Simulation summary

Calculations on MgNiGe3O8 (R-3m) with r2SCAN yield an E_form of -1.83 eV atom⁻¹.
With r2SCAN, we obtain for Fe2Pt7 (P-31m) a maximum on-site magnetic moment of 3.44 Bohr magnetons, a magnetization of 0.80 T, a magnitude of the spin polarisation P at the Fermi energy of 14 % and a magnetic energy difference ΔE = E_other − E_FM (lowest-energy other order) of 11.1 meV per magnetic atom.
Calculations on monoclinic KGe5P7 (P2/m, no. 10) with r2SCAN+rVV10 yield a calculated VBM–CBM gap of 0.45 eV.
With r2SCAN, we obtain for trigonal Al3GeSe2 (P31m, no. 157) a density ρ of 3.53 g/cm3, an energy relative to the most stable decomposition products of 111 meV/atom, a cohesive energy per atom of 3.77 eV atom⁻¹ and a DOS(E_F) of 0.14 per eV per atom.
With HSE06 with spin-orbit coupling, we obtain for tetragonal Li7BiS2 (P41212, no. 92) a difference between the direct and fundamental band gaps (HSE06+SOC) of 0.00 eV and a HSE06 band gap reduction due to spin-orbit coupling of 0.43 eV.
Calculations on trigonal LaZr2CN2 (P-3m1, no. 164) with r2SCAN yield a bulk elastic modulus of 203 GPa.
With r2SCAN, we obtain for orthorhombic TiInB (Cmmm, no. 65) a net spin moment of 0.00 μ_B/atom.
With r2SCAN, we obtain for trigonal NiPt3Al6 (P-3m1, no. 164) an E_form of -0.95 eV atom⁻¹.
With r2SCAN+rVV10, we obtain for NaHoGe2Te4 (R-3m) an E_form of -0.74 eV atom⁻¹.
Calculations on triclinic Ag3V(SO4)3 (P-1, no. 2) with r2SCAN yield a calculated VBM–CBM gap of 0.88 eV.
With r2SCAN, we obtain for tetragonal YSnO2F (P4/nmm, no. 129) a bulk elastic modulus of 58 GPa.
With r2SCAN, we obtain for triclinic AgZn2(AsO4)2 (P-1, no. 2) an E_form of -1.30 eV atom⁻¹.
With r2SCAN, we obtain for the (10-10) surface of SrPd4B (P6/mmm) a surface formation energy of 1.35 J m-2.
Calculations on triclinic Cu13O7 (P-1, no. 2) with r2SCAN+U yield a density ρ of 6.12 g/cm3, an energy relative to the most stable decomposition products of 30 meV/atom and a DOS(E_F) of 0.11 per eV per atom.
With RPBE, we obtain for the (001) surface of HfPt2Zn (Pmmn) (slab: large) a C adsorption energy (RPBE) of 3.06 eV, an O adsorption energy (RPBE) of -0.39 eV and a DFT-RPBE ΔΔE_ads(C − O) of 3.45 eV.
With r2SCAN+rVV10, we obtain for trigonal Na4Sn3GeP4 (P3m1, no. 156) an E_form of -0.37 eV atom⁻¹.
Calculations on Ni3Sn (P63/mmc) with r2SCAN yield a density ρ of 9.77 g/cm3, a cohesive energy per atom of 4.43 eV atom⁻¹ and a DOS(E_F) of 0.511 per eV per atom.
Calculations on a (01-12)-oriented surface of trigonal germanium ditelluride (P-3m1, no. 164) with r2SCAN+rVV10 yield a surface formation energy of 0.34 J m-2.
Calculations on cubic MgZnO2 (Fd-3m, no. 227) with an optimally tuned hybrid (PBE-based) yield a tuned short-range exact-exchange admixture of 28.3 % and a position variance ⟨r²⟩ − ⟨r⟩² of the tuning Wannier function of 0.95 Å².
With r2SCAN, we obtain for hexagonal Cu5Zr12N18 (P-62m, no. 189) (remark: the magnetic order is undecided) a net spin moment of 0.02 μ_B/atom.
Calculations on the (010) surface of ScIr3Ga2 (Cmmm) with r2SCAN yield a surface formation energy of 1.88 J m-2.
With the study of a defect (r2SCAN+rVV10, against HSE06's band edges, with one trapped carrier's self-interaction removed), we obtain for substitutional Li on the Zn site (Li_Zn) in orthorhombic zinc selenite (Pnma, no. 62) an energy of formation of the defect with the Fermi energy at the gap centre, in the growth limit that favours it of -0.57 eV.
With r2SCAN+U, we obtain for triclinic BaSrCoUO6 (P-1, no. 2) an E_form of -2.94 eV atom⁻¹.
With r2SCAN+rVV10, we obtain for PdPt3Sn4S4 (P1) an E_form of -0.65 eV atom⁻¹.
With r2SCAN, we obtain for tetragonal Li3Fe3Ga2Se8 (P-4, no. 81) (remark: the magnetic order is undecided) a net spin moment of 0.31 μ_B/atom.
Calculations on BaSr(CN2)2 (P4/nbm) with r2SCAN yield a bulk elastic modulus of 68 GPa.
With r2SCAN, we obtain for Ti4Au2AlN2 (P63/mmc) an E_form of -1.13 eV atom⁻¹.
With r2SCAN, we obtain for tetragonal Be2GeSiN4 (I-4, no. 82) a density ρ of 4.15 g/cm3, an energy relative to the most stable decomposition products of 7 meV/atom and a cohesive energy per atom of 5.49 eV atom⁻¹.
With r2SCAN, we obtain for rhombohedral YBiO3 (R3c, no. 161) a density ρ of 7.23 g/cm3, an energy relative to the most stable decomposition products of 65 meV/atom and a cohesive energy per atom of 5.52 eV atom⁻¹.
With perturbation theory for the dielectric response (r2SCAN), we obtain for RbSbO3 (R-3) a high-frequency dielectric constant ε_∞ used in the polaron model of 3.09.
With r2SCAN, we obtain for orthorhombic Zr4Ge4Si (Pmmn, no. 59) a volume of 18.4 Å^3/atom.
With r2SCAN, we obtain for a (10-10)-oriented surface of hexagonal CoV3N4 (P63/mmc, no. 194) a vacuum work function of 4.94 eV.